MgZrRh2 in Fm-3m
functional: phonons alone in PBEsol, at 300 K
mean free path of electrons at 300 K: 24.5 nm

NaMgIn2 in P4/nmm
functional: phonons alone in PBEsol, at 300 K
mean free path of electrons at 300 K: 12.3 nm

La2NF in R-3m
functional: phonons alone in PBEsol, at 300 K
mean free path of electrons at 300 K: 8.4 nm

Mg2Rh in I4/mmm
functional: phonons alone in PBEsol, at 300 K
mean free path of electrons at 300 K: 21.4 nm

LuTaC2 in R-3m
functional: phonons alone in PBEsol, at 300 K
mean free path of electrons at 300 K: 14.6 nm

LiTa2S4 in P-3m1
functional: phonons alone in PBEsol, at 300 K
mean free path of electrons at 300 K: 4.0 nm

CsIr2P2 in I4/mmm
functional: phonons alone in PBEsol, at 300 K
mean free path of electrons at 300 K: 13.0 nm

MoSi2-type Ti2Zn in I4/mmm
functional: phonons alone in PBEsol, at 300 K
mean free path of electrons at 300 K: 2.4 nm